Simulation summary

Q: What does r²SCAN give for La3Rh9Sn3Si2 in P-62m?
A: The Drude plasma frequency is 2.59 eV, the √⟨v_F²⟩ is 4.88 ×10⁵ m/s, the ρ0λ product is 36.9 ×10⁻¹⁶ Ω m², the minimum plasma energy ħω_p is 1.60 eV, the ωp,max is 3.87 eV and the resistivity–mean free path product along the best axis is 17.7 ×10⁻¹⁶ Ω m².

Task: estimate the r²SCAN result for Ti3VN in Pm-3m.
Answer: Drude plasma frequency 3.19 eV, √⟨v_F²⟩ 2.80 ×10⁵ m/s and ρ0λ product 13.8 ×10⁻¹⁶ Ω m²